Calculated properties

According to HSE06 hybrid DFT, NaBiTi2O6 (space group R3, #146) has a static dielectric constant κ of 98. When Bi0.5Na0.5TiO3 (alloy, perovskite, rhombohedral, R3c) is measured, the static permittivity is 705 (ceramic, 298 K, at 100 kHz, 95% dense, LCR meter).

At the r²SCAN+rVV10 level, LiGeBr3 (space group Pnma, #62) shows a static dielectric constant κ of 12.

According to r²SCAN+rVV10, KCuTe (space group P6_3/mmc, #194) has a static dielectric constant κ of 9.

According to r2SCAN meta-GGA, CsTaB2O6 (space group Cm) has a static dielectric constant κ of 20.

According to r2SCAN meta-GGA, Cs2ZrSeCl4 (space group P4mm, #99) has a static dielectric constant κ of 17.

According to r²SCAN+rVV10, HgCdS2 (space group C2/c, #15) has a static dielectric constant κ of 14.

According to r2SCAN meta-GGA, scheelite-type BaWO4 (space group I41/a) has a static dielectric constant κ of 9. Measurements on it find a static permittivity of 8.2 (ceramic, microwave frequency, sintered).

At the r2SCAN meta-GGA level, Zn2SiO4 (space group I-42d) shows a static dielectric constant κ of 9. Measurements on Zn2SiO4 (willemite, R-3) find a static permittivity of 6.6 (ceramic, at microwave frequency).

At the r2SCAN meta-GGA level, KNa2B3O6 (space group P-1, #2) shows a static dielectric constant κ of 6.

According to r2SCAN meta-GGA, CsBe4(BO3)3 (space group Pnma, #62) has a static dielectric constant κ of 6.

At the r²SCAN+D4 level, Ti(CN2)2 (space group Pbcn, #60) shows a static dielectric constant κ of 28.

At the r²SCAN+rVV10 level, NbO2Cl (space group P2_1/m, #11) shows a static dielectric constant κ of 12.

According to r²SCAN+rVV10, Te3O7 (space group P-1) has a static dielectric constant κ of 19.

According to r2SCAN meta-GGA, Sr(SCN)2 (space group C2/c, #15) has a static dielectric constant κ of 6.

At the HSE06 hybrid DFT level, CsIO3 (space group R3m) shows a static dielectric constant κ of 7.

At the HSE06 hybrid DFT level, Li2SnF6 (space group P-31m, #162) shows a static dielectric constant κ of 7.